Computed values

At the r2SCAN+rVV10//rev-vdW-DF2 level, the reaction Mo(cyclo[C(CHCH3)CHCHCHCH])(EtCp)* → Mo(EtCp)* + cyclo[C(CHCH3)CHCHCHCH]* on Mo(110) (remark: this method puts whole depositions too far uphill) shows a reaction energy relative to isolated adsorbed species, without coadsorbate interactions of -0.16 eV.

According to RPBE//rev-vdW-DF2, dissociation of adsorbed Ru(CH$_2$C(CH)CH$_2$)(C$_6$H$_6$) into adsorbed Ru(C$_6$H$_6$) and adsorbed CH$_2$C(CH)CH$_2$ on Ru(0001) (remark: this method puts whole depositions too far uphill) has a reaction energy relative to isolated adsorbed species, without coadsorbate interactions of -0.12 eV.